DFT results

compound  space group  case  theory  remark  result
tetragonal MgPd₈  I4/mmm, tetragonal  (100) face, 8.3 Å thick film  r2SCAN+SOC  -  density of states N(E) averaged over approximately E_F ± 0.2 eV 1.354 states/eV per atom
hexagonal La₃MnGa₃Ge₂  P-62m, hexagonal  (10-10) face, 12.4 Å thick film  HSE06 hybrid DFT  not the ground state  density of states N(E) averaged over approximately E_F ± 0.2 eV 0.418 states/eV per atom; spin polarization near the Fermi level -18.92 %; largest local magnetic moment (spin contribution) 3.998 Bohr magnetons
orthorhombic Nb₈Fe  Fmmm, orthorhombic  (010) face, 9.7 Å thick film  DFT-LDA  -  density of states N(E) averaged over approximately E_F ± 0.2 eV 1.080 states/eV per atom
Ru4RhNi  P3m1  (11-20) surface, 6.7 Å film  HSE06 hybrid DFT  -  density of states N(E) averaged over approximately E_F ± 0.2 eV 0.837 states/eV per atom